Computed values

Crystal, Symmetry, System, Functional, Remark, Result, measured
Rb6Mg2O5, P4_2/mnm, (001) surface plane, "HSE06, as a correction to r2SCAN", -, ionization energy (HSE06) 2.44 eV; electron affinity (EA) from the HSE06 hybrid functional -0.39 eV, -
AgNbO3, P21/c, "(001) surface, against: water", "HSE06, as a correction to r2SCAN", about 1.1 eV more on a face of like energy, ionization energy (HSE06) 7.44 eV; electron affinity (EA) from the HSE06 hybrid functional 4.47 eV, -
AgGa5Te8, P-42m, (001) surface, "HSE06, as a correction to r2SCAN+rVV10", -, "ionization energy (HSE06) 5.03 eV; E_vac − E_CBM (HSE06, most stable face) 4.03 eV", -
cadmium diarsenide, I4_122, "(100) surface plane, against: TiO2", "HSE06, with the vacuum from r2SCAN+rVV10", -, ionization energy (HSE06) 5.51 eV; electron affinity (EA) from the HSE06 hybrid functional 4.58 eV, -
ScAlO3 perovskite, Pnma, "(112) surface, against: SiC", "HSE06, as a correction to r2SCAN", -, ionization energy (HSE06) 8.36 eV; electron affinity (EA) from the HSE06 hybrid functional 1.78 eV, -
PbThO4, Pca2_1, (010) surface plane, "HSE06, as a correction to r2SCAN+rVV10", from the mean of two faces 2.5 eV apart; a learned potential puts a cut that couldn't be used 0.11 J/m² lower, "ionization energy (HSE06) 7.00 eV; E_vac − E_CBM (HSE06, most stable face) 4.76 eV", -
(NH4)3Ti4O6F7, C2, (001) surface plane, "HSE06, as a correction to r2SCAN+rVV10", -, ionization energy (HSE06) 9.09 eV; electron affinity (EA) from the HSE06 hybrid functional 5.48 eV, -
Cs3TlW2S8, Pc, "(010) surface, against: water", "HSE06, as a correction to r2SCAN+rVV10", -, ionization energy (HSE06) 6.10 eV; electron affinity (EA) from the HSE06 hybrid functional 3.21 eV, -
BeTe, P63mc, (11-20) surface, "HSE06, as a correction to r2SCAN+rVV10", -, ionization energy (HSE06) 5.58 eV; electron affinity (EA) from the HSE06 hybrid functional 2.70 eV, -
cubic lithium iodide, -, "(100) surface plane, against: Si", "HSE06, as a correction to r2SCAN+rVV10", -, ionization energy (HSE06) 6.48 eV; electron affinity (EA) from the HSE06 hybrid functional 1.17 eV, "LiI (Fm-3m): ionisation energy = 7.3 eV (photoemission threshold), electron affinity = 1.4 eV"
K2LiCuTe2, P-4m2, (001) surface plane, "HSE06, as a correction to r2SCAN+rVV10", -, "ionization energy (HSE06) 2.69 eV; E_vac − E_CBM (HSE06, most stable face) 0.33 eV", -
BaCaCuGaO3S, P4/nmm, (001) surface plane, "HSE06, as a correction to r2SCAN+rVV10", -, "ionization energy (HSE06) 2.21 eV; E_vac − E_CBM (HSE06, most stable face) -0.25 eV", -
(H3O)3Cd3(HCl)3I6ClF2, Cm, (001) surface plane, "HSE06, as a correction to r2SCAN+rVV10", from the mean of two unlike faces, "ionization energy (HSE06) 6.79 eV; E_vac − E_CBM (HSE06, most stable face) 3.52 eV", -
HgGaIO6, P-31c, (0001) surface, "HSE06, with the vacuum from r2SCAN+rVV10", -, ionization energy (HSE06) 7.93 eV; electron affinity (EA) from the HSE06 hybrid functional 5.77 eV, -
W7S30, P1, (001) surface plane, "HSE06, as a correction to r2SCAN+rVV10", -, ionization energy (HSE06) 5.85 eV; electron affinity (EA) from the HSE06 hybrid functional 3.46 eV, -
Cs2BaO2, R-3m, (0001) surface plane, "HSE06, as a correction to r2SCAN+rVV10", -, ionization energy (HSE06) 1.99 eV; electron affinity (EA) from the HSE06 hybrid functional -0.36 eV, -
CsRbSe2, Pmc2_1, (010) surface plane, "HSE06, as a correction to r2SCAN+rVV10", -, ionization energy (HSE06) 2.90 eV; electron affinity (EA) from the HSE06 hybrid functional 0.70 eV, -
cadmium hydroxyfluoride, P-3m1, (0001) surface plane, "HSE06, as a correction to r2SCAN+rVV10", -, "ionization energy (HSE06) 9.17 eV; E_vac − E_CBM (HSE06, most stable face) 5.16 eV", -
NbVO2(AsO4)2, P4/n, (001) surface plane, "HSE06, as a correction to r2SCAN+rVV10", -, ionization energy (HSE06) 9.83 eV, -
cesium sulfide, P6_3/mmc, (0001) surface plane, "HSE06, as a correction to r2SCAN+rVV10", -, "ionization energy (HSE06) 2.13 eV; E_vac − E_CBM (HSE06, most stable face) -0.88 eV", -
MnAlReO7, P-3, (0001) surface, "HSE06, as a correction to r2SCAN+U+rVV10", -, "ionization energy (HSE06) 8.84 eV; E_vac − E_CBM (HSE06, most stable face) 5.13 eV", -
Fe2Cr4O15, C2, (201) surface, "HSE06, as a correction to r2SCAN+U+rVV10", -, ionization energy (HSE06) 9.39 eV; electron affinity (EA) from the HSE06 hybrid functional 6.49 eV, -
Nb2WMo2O14, Cm, (010) surface plane, "HSE06, as a correction to r2SCAN+rVV10", the crystal distorts in a learned potential, "ionization energy (HSE06) 9.41 eV; E_vac − E_CBM (HSE06, most stable face) 6.26 eV", -
gallium arsenate, P2/c, (110) surface plane, "HSE06, with the vacuum from r2SCAN+rVV10", -, "ionization energy (HSE06) 9.96 eV; E_vac − E_CBM (HSE06, most stable face) 6.22 eV", -
KMgAs, P4/nmm, (001) surface plane, "HSE06, as a correction to r2SCAN+rVV10", -, "ionization energy (HSE06) 2.26 eV; E_vac − E_CBM (HSE06, most stable face) -0.03 eV", -
copper(II) chloride, Pnnm, (110) surface plane, "HSE06, as a correction to r2SCAN+rVV10", -, "ionization energy (HSE06) 8.29 eV; E_vac − E_CBM (HSE06, most stable face) 5.41 eV", -
gallium monoxide, P-6m2, (0001) surface plane, "HSE06, as a correction to r2SCAN+rVV10", -, ionization energy (HSE06) 7.48 eV; electron affinity (EA) from the HSE06 hybrid functional 5.35 eV, -
NdInO3, Pnma, "(100) surface, against: InP", "HSE06, as a correction to r2SCAN", about 0.5 eV less on a face of like energy; 4f levels left out, ionization energy (HSE06) 6.78 eV; electron affinity (EA) from the HSE06 hybrid functional 2.55 eV, -
LiCa2Mg12Ni4AlO20, P-1, (001) surface plane, "HSE06, as a correction to r2SCAN+U+rVV10", -, ionization energy (HSE06) 4.75 eV; electron affinity (EA) from the HSE06 hybrid functional -0.20 eV, -
CsLiAl4Sb2Te4, Imm2, (001) surface plane, "HSE06, as a correction to r2SCAN+rVV10", -, "ionization energy (HSE06) 1.91 eV; E_vac − E_CBM (HSE06, most stable face) 0.10 eV", -
Cd(HF)F2·H2O, Cmc2_1, (010) surface plane, "HSE06, as a correction to r2SCAN+rVV10", -, "ionization energy (HSE06) 9.84 eV; E_vac − E_CBM (HSE06, most stable face) 4.06 eV", -
MgAl2TeSe3, Cm, "(11-1) surface plane, against: water", "HSE06, as a correction to r2SCAN+rVV10", about 0.9 eV less on a face of like energy, ionization energy (HSE06) 6.31 eV; electron affinity (EA) from the HSE06 hybrid functional 3.93 eV, -